r2SCAN meta-GGA predicts that diffusion of the Si self-interstitial along the Σ11 (113)[1-10] symmetric tilt grain boundary in fluorite NiSi2 (remark: not checked against measurements; the defect's lowest form includes an antisite, and might come apart) has a defect segregation energy with respect to bulk NiSi2 (negative = bound) of -3.46 eV.
HSE06 hybrid DFT predicts that diffusion of the Al interstitial or interstitialcy along the Σ5 (001) twist grain boundary in diamond-cubic Si (defect charge state +1) (remark: not checked against measurements; no finite-size charge correction) has a migration barrier along [310] of 1.61 eV and a migration barrier along [-130] of 1.67 eV.
RPBE-D3//r2SCAN+rVV10 gives butanal adsorbed on hydroxylated monoclinic HfO2(-111), with 2.3 terminal OH and 2.3 bridging OH per nm² (molecular adsorbate, areal density 0.76 nm⁻²) (remark: not checked against measurements; a bond of the surface opens) an electronic adsorption energy ΔE_ads, exothermic negative of -1.03 eV.
ωB97M-V//ωB97X-D3(BJ) predicts that the gas-phase dissociative electron attachment e⁻ + Se(SiMe3)2 → Se(SiMe3) + SiMe3⁻ (remark: not checked against measurements) has a thermochemical onset at 0 K of 2.67 eV.
r2SCAN meta-GGA predicts that t-Hf0.5Zr0.5O2 (space group P42/nmc) with 6.25% Ge on cation sites and 3.12% uncompensated V_O per O site (zero stress, one Hf15Zr15Ge2O62 special quasirandom structure (SQS)) (remark: the same calculation in r2SCAN+rVV10 missed its lab check; the tetragonal cell is distorted, and is tetragonal only on average; the cell is held, and may deform if free) has a mean static k value at fixed strain of 35.1, an ε_min^S (static, smallest principal value) of 19.0, an intermediate principal static dielectric constant at constant strain of 36.0 and a greatest principal value of the static relative permittivity tensor at zero strain change of 50.4.
r2SCAN meta-GGA predicts that an O atom (bonded to 1 Ga and 3 Zn; 2.79 Å from the defect) at interstitial H (charge -1; as H on metal; nearest metals In at 1.8 Å, Zn at 2.0 Å, Ga at 2.9 Å, Ga at 3.0 Å and Ga at 3.2 Å) in InGaZnO4 in the amorphous state (remark: not checked against measurements; a learned potential made the glass; usually not the lowest form at this charge; includes a lasting rearrangement of the glass; without the cell's charged background, about 0.2 eV higher per unit of positive charge; with the core hole its sign may differ) has an initial-state oxygen 1s core-electron binding energy minus its mean value in the film without defects of 0.29 eV and an initial-state chemical shift of the O 1s XPS binding energy from the same atom's defect-free value of -0.06 eV.
CCSD(T)//ωB97X-D3(BJ) gives the reaction SiF2ClBr(g) → SiFClBr(g) + F(g) (remark: not checked against measurements) a 0 K bond dissociation energy of 6.76 eV.
r2SCAN+rVV10//rev-vdW-DF2 gives CH3O/Ti5Si3(0001) with mixed Si/Ti termination (remark: the same calculation in rev-vdW-DF2 missed its lab check; run without spin, with rev-vdW-DF2's change with spin added; the program warned about an electronic state) a formation energy relative to CH4(g), H2O(g) and H2(g) of -1.47 eV.
B2GP-PLYP-D3(BJ)//ωB97X-D3(BJ) predicts that the gas-phase dissociative electron attachment e⁻ + Hhfac → CF3CCHC(O)CF3⁻ + OH (parent molecule: hexafluoroacetylacetone (enol)) (remark: not checked against measurements) has a thermochemical onset at 0 K of 2.13 eV.
r2SCAN+rVV10 predicts that the etch step (*CH2)(*O)2SiF + CH3F(g) → (*O)2SiF2 + *CH2(CH3) (CH3F breaking the Si-C back bond; CH2 in place of one of the site's O neighbours) on silanol-terminated alpha-cristobalite SiO2 (101) surface, 4.9 OH nm⁻², all single silanols (lateral cell area of 1.63 nm²) (remark: not checked against measurements) has an adsorption energy before reaction (negative if bound) of -0.35 eV.
harmonic transition-state theory on RPBE//rev-vdW-DF2 gives the reaction RuH(PF2)2(PF3)2* → Ru(PF2)2(PF3)2* + H* on Ru(0001) a base-10 logarithm of the per-site reverse rate constant in s⁻¹ at 300 °C and unit coverages of 10.9.
r2SCAN meta-GGA gives an ordered alloy formed by replacing 1 out of every 16 Ge atoms with Ti in germanium (No. 227) (neutral Ge15Ti supercell, space group F-43m, uniaxial tension along [111], all other stress components relaxed) a transverse strain along [1-10] at 1% tensile strain of -0.2 %, a transverse strain along [1-10] at 2.5% tensile strain of -0.5 %, a transverse strain along [1-10] at 5% tensile strain of -1.0 %, a transverse strain along [1-10] at 7.5% tensile strain of -1.5 %, a transverse strain along [1-10] at 10% tensile strain of -1.8 % and a transverse strain along [1-10] at 12.5% tensile strain of -2.2 %.
r2SCAN+rVV10//rev-vdW-DF2 gives OH adlayer on the Rh(211) surface (simulation cell of 1.07 nm² in the surface plane) (remark: the slab's lower magnetic state isn't used) an E_f per adsorbate at 15.9 nm⁻² (average, referenced to H2O(g) and H2(g)) of -0.10 eV and an E_f per adsorbate at 16.9 nm⁻² (average, referenced to H2O(g) and H2(g)) of -0.06 eV.
DFT (PBEsol) gives a single Cu atom adsorbed on clean WC(0001) with W as the outermost layer (no reaction with the surface) (remark: the same calculation in r2SCAN+rVV10 missed its lab check) an adatom binding energy Eb, free-atom reference (positive = bound) of 3.75 eV.
r2SCAN meta-GGA predicts that an In atom (bonded to 6 O; 2.89 Å from the defect) at an O vacancy holding two H (charge +2; as one H on metal and a hydroxyl; the missing O was bonded to 1 In and 2 Ga; nearest metals In at 1.8 Å, Ga at 1.8 Å, Ga at 2.7 Å, Ga at 2.9 Å and Ga at 3.5 Å) in amorphous In-Ga oxide (In:Ga = 3:1) (remark: such values missed their lab check, which had only other elements; a learned potential made the glass) has a ¹¹⁵In NMR quadrupolar coupling parameter C_Q of -115 MHz and a η (EFG) of 0.76.
B2GP-PLYP-D3(BJ)//ωB97X-D3(BJ) gives dissociative ionization of gaseous GaH2(AsH3) to GaH2⁺ + AsH3 + 2e⁻ by electron impact (remark: not checked against measurements) a thermochemical onset at 0 K of 7.35 eV.
rev-vdW-DF2 gives the reaction CF3C(O)2CHC(CF3)O* → CHC(CF3)O* + CF3C(O)O* on Ir(211) a C–C distance at the transition state (breaking bond) of 2.01 angstrom, an imaginary frequency of the transition state (magnitude, rigid slab) of 372 cm⁻¹, a transition-state net Bader charge of the adsorbate of -1.20 e and a zero-point energy correction to the forward activation energy of -0.02 eV.
HSE06 hybrid DFT gives P on Al's site in wurtzite AlN (P63mc) (charge -3, spin 1/2, about C1 symmetry, nucleus: N with 4 Al at 1.85 to 1.94 Å, 3.07 Å from the atom with the most spin) (remark: this charge is never the stable one) a p-orbital spin population in the atom's PAW sphere of 0.023 electrons.
r2SCAN+rVV10 predicts that one triplet O2 molecule in H-containing amorphous SiBCN (8 at.% H, simulated as Si28B24N54C8H10) (single-cell bottleneck, center-to-nearest-atom distance 0.59 Å in the pristine glass, closest approach 1.92 Å between O and Si, evaluated at the transition state) (remark: the glass is a bond-switching model; bonds of the glass change; the search can miss sites where the gas takes an electron or reacts; for the intact gas, which may also react with the glass; the gas reacts beyond the saddle; counted from a lower form of the glass; the gas is partly an ion, which semilocal DFT favours; some of the gas's spin passes to the glass; another electronic state may be lower) has a highest harmonic frequency of the guest (host atoms fixed) of 950 cm⁻¹, a 2nd highest harmonic normal-mode frequency of the gas species with the glass network fixed of 440 cm⁻¹, a 3rd highest harmonic eigenfrequency of the guest with the glass immobilised of 380 cm⁻¹, a 4th highest harmonic frequency of the guest (host atoms fixed) of 350 cm⁻¹ and a 5th highest harmonic frequency of the guest (host atoms fixed) of 310 cm⁻¹.
RPBE-D3//r2SCAN+rVV10 gives HfCl4 on the clean bixbyite In2O3(111) surface (coverage 0.56 per nm², reacted: split into HfCl3 (on In and O) and Cl (on In), 1 Hf-Cl bond opened) (remark: not checked against measurements; other products may be lower) a reactive adsorption energy from the gas (negative if exothermic) of -2.61 eV.
DFT (PBEsol) gives S segregated at the Σ3 (111)[1-10] symmetric tilt grain boundary in fcc Cu (one segregated atom for every 0.66 nm² of boundary) (remark: only its sign in r2SCAN was checked against measurements) a Rice-Wang change in cleavage work per impurity atom (negative when embrittling), impurity left in place on cleavage of -1.37 eV.
RPBE on rescaled r2SCAN geometries predicts that a freestanding 2.98 nm thick membrane with (100) surface orientation, made of tantalum metal (No. 229) (number of atomic layers N = 18) (remark: this method missed its lab check on elements' work functions) has a work function Φ of 3.65 eV.
CCSD(T)//ωB97X-D3(BJ) predicts that the gas-phase dissociation SOCl → SO + Cl (remark: not checked against measurements) has a 0 K bond dissociation energy of 2.26 eV.
transition-state theory on HSE06-D3(BJ)//r2SCAN+rVV10 gives H2 adsorbed on a full inhibitor layer of benzotriazole (bound by benzotriazole + NH2* → C6H4N3* + NH3; 3.4 per nm²) on amorphous Si3N4 with 4.3 NH2 and 4.3 NH per 100 Å² of surface (1.16 nm² supercell, gas pressure 10 Pa) (remark: r2SCAN+rVV10 missed its lab check on layers' densities and losses; one patch of a glass that a learned potential made; the slab has a lower form) a log10(equilibrium coverage) of the molecularly adsorbed species at 250 °C, as a fraction of sites and with reactions neglected of -7.2.